Computed values

[harmonic transition-state theory on r²SCAN+rVV10//rev-vdW-DF2] AlH(N(CH3)3)* → AlH* + N(CH3)3* on Al/Ir-terminated IrAl(110) (remark: the same calculation in rev-vdW-DF2 missed its lab check on barriers; the saddle has no imaginary mode on a rigid slab): log10 of the reverse rate constant in s⁻¹ at 300 °C, per site at unit coverages = 7.1
[harmonic transition-state theory on RPBE//rev-vdW-DF2] the reaction O2* → 2 O* on Ru(0001) precovered with 1.3 (Cp) per nm², 1.59 nm² cell: log10 of the reverse rate constant in s⁻¹ at 300 °C, per site at unit coverages = -16.5
[harmonic transition-state theory on RPBE//rev-vdW-DF2] SiHCl3* → SiHCl2* + Cl* on Ni/Si-terminated NiSi(111) (remark: a lower path, on which other bonds change too, may exist): log10 of the reverse rate constant in s⁻¹ at 300 °C, per site at unit coverages = -5.5, reactive sticking coefficient at 300 °C (log10) = -13.3
[harmonic transition-state theory on RPBE//rev-vdW-DF2] SiCl3I* → SiCl2I* + Cl* on the Si-terminated (10-11) surface of hexagonal MoSi2 (remark: the surface itself rearranges): log10 of the reverse rate constant in s⁻¹ at 300 °C, per site at unit coverages = -1.3, reactive sticking coefficient at 300 °C (log10) = -17.7
[harmonic transition-state theory on RPBE//rev-vdW-DF2] surface reaction SiI3CH3* → SiI2CH3* + I* on the Si-terminated PtSi(011) surface (axes b < a < c): log10 of the reverse rate constant in s⁻¹ at 300 °C, per site at unit coverages = -3.3, reactive sticking coefficient at 300 °C (log10) = -10.2
[harmonic transition-state theory on r²SCAN+rVV10//rev-vdW-DF2] removal of one Cl from adsorbed cyclopentadienyltitanium trichloride by Al(CH3)2Cl* to give CpTiCl2* and Al(CH3)2Cl2* on Al-terminated Al3Ti(110) (remark: the same calculation in rev-vdW-DF2 missed its lab check on barriers; may include the slab's own magnetism; only an estimate, as no saddle converged): log10 of the reverse rate constant in s⁻¹ at 300 °C, per site at unit coverages = 4.9
[harmonic transition-state theory on RPBE//rev-vdW-DF2] the reaction Co(acac)2* → Co(CH3C(O)CHC(CH2)O)(acac)* + H* on Si-terminated CoSi2(111), acac: acetylacetonate: log10 of the reverse rate constant in s⁻¹ at 300 °C, per site at unit coverages = 4.8, reactive sticking coefficient at 300 °C (log10) = -15.1
[harmonic transition-state theory on RPBE//rev-vdW-DF2] reaction Ru(Me-amd)2(CO)2* → Ru(Me-amd)(CO)2* + Me-amd* on Ru/Si-terminated CsCl-type RuSi(110), Me-amd: N,N'-dimethylacetamidinate (remark: DFT didn't follow the whole path): log10 of the reverse rate constant in s⁻¹ at 300 °C, per site at unit coverages = -10.1, reactive sticking coefficient at 300 °C (log10) = -25.2
[harmonic transition-state theory on RPBE//rev-vdW-DF2] the reaction CH3CH2CH2CH3* → CH3CH2CH2CH2* + H* on Al/Sc-terminated Al3Sc(111): log10 of the reverse rate constant in s⁻¹ at 300 °C, per site at unit coverages = 3.2, reactive sticking coefficient at 300 °C (log10) = -17.8
[harmonic transition-state theory on RPBE//rev-vdW-DF2] reaction Al(acac)I2* → Al(acac)I* + I* on Al-terminated θ-CuAl2(001), acac: acetylacetonate (remark: the surface itself rearranges): log10 of the reverse rate constant in s⁻¹ at 300 °C, per site at unit coverages = 9.8
[harmonic transition-state theory on optB88-vdW//rev-vdW-DF2] NH3* + O* -> NH2* + OH* on Co/Si-terminated CoSi (100) (remark: the same calculation in rev-vdW-DF2 missed its lab check on barriers): log10 of the reverse rate constant in s⁻¹ at 300 °C, per site at unit coverages = 5.6
[harmonic transition-state theory on RPBE//rev-vdW-DF2] reaction Ti(cyclo[CCHCHCHCH])(Cp)* → Ti(Cp)* + cyclo[CCHCHCHCH]* on Si-terminated C54-TiSi2(111) (remark: the surface itself rearranges): log10 of the reverse rate constant in s⁻¹ at 300 °C, per site at unit coverages = 5.4
[harmonic transition-state theory on optB88-vdW//rev-vdW-DF2] Al(CH3)3(ads) → Al(CH3)2(ads) + CH3(ads) on NiAl(110) (Al/Ni termination, Al precoverage 12.8 nm⁻²), 0.94 nm² cell (remark: the same calculation in rev-vdW-DF2 missed its lab check on clean surfaces' barriers; an adsorbed state may be short-lived; the surface itself rearranges; no saddle, as the path falls straight to the products; may be too fast, as any rise to the separated fragments isn't counted; a reactant or product has no intact minimum): log10 of the reverse rate constant in s⁻¹ at 300 °C, per site at unit coverages = 10.0
[harmonic transition-state theory on rev-vdW-DF2] CO2* → CO* + O* on the Si-terminated tetragonal WSi2(112) surface (remark: this method missed its lab check on barriers; the surface itself rearranges): log10 of the reverse rate constant in s⁻¹ at 300 °C, per site at unit coverages = 6.5
[harmonic transition-state theory on rev-vdW-DF2] the reaction RuO(OH)* + H* → RuO* + H2O* on Al-terminated RuAl(100) (remark: this method missed its lab check on barriers; a lower path, on which other bonds change too, may exist; a lower minimum than the products' lies just after the saddle; only an estimate, as no saddle converged): log10 of the reverse rate constant in s⁻¹ at 300 °C, per site at unit coverages = 13.0
[harmonic transition-state theory on r²SCAN+rVV10//rev-vdW-DF2] MoO2* → MoO* + O* on Mo(110) precovered with 10.7 O/nm², 1.12 nm² cell (remark: the same calculation in rev-vdW-DF2 missed its lab check on clean surfaces' barriers; the layer rearranges into a higher form than its reference, and a lower one may exist; an adsorbed state may be short-lived; the layer has a lower arrangement that the search missed; the barrier may be too high, as the path starts above the reactants' lowest state; the saddle has no imaginary mode on a rigid slab; the barrier may be too low, as DFT didn't follow the whole path): log10 of the reverse rate constant in s⁻¹ at 300 °C, per site at unit coverages = -1.2
[harmonic transition-state theory on optB88-vdW//rev-vdW-DF2] conversion of surface-bound WCl5 and AlH3Cl into surface-bound WHCl5 and AlH2Cl on W(110) (remark: the same calculation in rev-vdW-DF2 missed its lab check on barriers; a pose with a barely broken bond is lower; the barrier may be far too high, as the path may not begin at the reactant's lowest pose; only an estimate, as no saddle converged): log10 of the reverse rate constant in s⁻¹ at 300 °C, per site at unit coverages = 7.0
[harmonic transition-state theory on rev-vdW-DF2] surface reaction CCH2CH2CCCHCHC_ads → CCH2CH2C_ads + CCHCHC_ads on Ir(111) with an O precoverage of 5.8 × 10¹⁴ atoms/cm², 1.03 nm² cell (remark: this method missed its lab check on clean surfaces' barriers; the barrier may be too high, as the path starts above the reactants' lowest state; the layer rearranges into a higher form than its reference, and a lower one may exist): log10 of the reverse rate constant in s⁻¹ at 300 °C, per site at unit coverages = -0.8
[harmonic transition-state theory on r²SCAN+rVV10//rev-vdW-DF2] hydrogen transfer from adsorbed SiH2N(C(CH3)(NCH3))(CH3) to the Rh(111) surface leaving adsorbed SiHN(C(CH3)(NCH3))(CH3) (remark: the same calculation in rev-vdW-DF2 missed its lab check on barriers; no saddle was found on the path; the slab's lower magnetic state isn't used; a reactant or product has no intact minimum): log10 of the reverse rate constant in s⁻¹ at 300 °C, per site at unit coverages = 12.1
[harmonic transition-state theory on RPBE//rev-vdW-DF2] the reaction C2H6* → 2 CH3* on Mo/N-terminated β-Mo2N(001): log10 of the reverse rate constant in s⁻¹ at 300 °C, per site at unit coverages = -7.0, reactive sticking coefficient at 300 °C (log10) = -27.0
[harmonic transition-state theory on RPBE//rev-vdW-DF2] surface reaction SiCl3CH3_ads → CH3_ads + SiCl3_ads over Ni(111) (remark: the path may rise further; only an estimate, as no saddle converged; further bonds break past the saddle): log10 of the reverse rate constant in s⁻¹ at 300 °C, per site at unit coverages = 5.7, reactive sticking coefficient at 300 °C (log10) = -14.9
[harmonic transition-state theory on r²SCAN+rVV10//rev-vdW-DF2] Ta(NH2)Br4_ad + H_ad → Ta(NH2)Br3_ad + HBr_ad on TaN(10-11) (ε phase, N-terminated) (remark: the same calculation in rev-vdW-DF2 missed its lab check on barriers; a reactant or product has no intact minimum): log10 of the reverse rate constant in s⁻¹ at 300 °C, per site at unit coverages = -4.5
[harmonic transition-state theory on rev-vdW-DF2] reaction Al(CH3CH(CH2)CH3)2(EtCp)* → Al(CH3CH(CH2)CH3)2* + (EtCp)* on Al/Co-terminated CoAl(110) (remark: this method missed its lab check on barriers): log10 of the reverse rate constant in s⁻¹ at 300 °C, per site at unit coverages = 5.3, reactive sticking coefficient at 300 °C (log10) = 0.0
[harmonic transition-state theory on r²SCAN+rVV10//rev-vdW-DF2] *CH3N(CH3)CH2C(CH3)O + *O → *CH3N(CH3)CH2C(CH2)O + *OH on Cu(111) (remark: the same calculation in rev-vdW-DF2 missed its lab check on barriers): log10 of the reverse rate constant in s⁻¹ at 300 °C, per site at unit coverages = 7.0